| Formula | System | Functional | Nearest-neighbour Ce–P distance, charge state +1 [Å] | Ce displacement from the ideal lattice site, charge state +1 [Å] | Nearest-neighbour Ce–P distance, charge state 0 [Å] | Ce displacement from the ideal lattice site, charge state 0 [Å] |
|---|---|---|---|---|---|---|
| zincblende gallium monophosphide | cerium incorporated on the gallium sublattice (CeGa) | DD-RSH-CAM | 2.68 | 0.88 | 2.64 | 0.99 |